Task: estimate the r2SCAN+SOC result for the Ga_Cu[0] defect in LaCuGa3 (I4mm, tetragonal) (vs. pure elements, 25 atoms/cell) (remark: doubtful: it includes the strain energy of another functional's geometry).
Answer: formation energy -0.01 eV

Task: estimate the PET-OMat-S (machine-learned potential) result for the V_Sb[0] defect (next to 5 Co, 4 Fe and 2 W) in WFeCo2Sb2 (Pmma, orthorhombic) (vs. pure elements, 24 atoms/cell).
Answer: formation energy -0.23 eV

Task: estimate the MACE-MPA-0 (machine-learned potential) result for the V_Ta[0] defect in Ta2NbN3 (R32, rhombohedral) (vs. pure elements, 24 atoms/cell).
Answer: formation energy 2.21 eV

Q: What does DFT-PBE give for the V_Ta[0] defect in Na2ZnTaO4 (P-6m2, hexagonal) (vs. pure elements, 32 atoms/cell)?
A: The formation energy is 3.16 eV.